First-principles data

* K1 Rb1 S3 [#36]: PBEsol bulk modulus B_0 18 GPa
* Al1 As5 In4 [#8]: PET-OMat-S (machine-learned potential) bulk modulus B_0 51 GPa